SiO2 on Si(001) under 1.5% biaxial tension, Si atom (bonded to 3 Si at 2.31 to 2.40 Å; 0.0 Å from the defect's centre; 0.7 Å into the Si from the interface) at a Si dangling bond (backed by three Si, a centre of the Pb family) (charge -1; 0.7 Å into the Si from the interface) in a stack
functional: DFT-HSE06
remark: one small model of the interface
silicon partial atomic charge (IAO scheme, ground state): -0.33 e